DFT results

The etch step (*O)3SiF + HF(g) → (*O)2SiF2 + *OH (HF breaking the Si-O back bond) on α-cristobalite SiO2(101) with 4.9 F per nm² (1.63 nm² cell) was studied in r²SCAN+rVV10, where its newly formed Si–F bond distance in the product state equals 1.58 Å and its newly formed O–H bond distance in the product state equals 0.96 Å.

The etch step (*O)(*Si)(*SiH)SiF + HF(g) → (*O)(*SiH)SiF2 + *SiH (HF breaking the Si-Si back bond; O inserted in one of its back bonds) on Si(100)-(2×1) slab fully H-capped at the dimers, one H per dimer atom (1.18 nm² supercell) was studied in r²SCAN+rVV10, where its d(Si–F) of the new bond in the product equals 1.59 Å and its d(Si–H) of the new bond in the product equals 1.47 Å.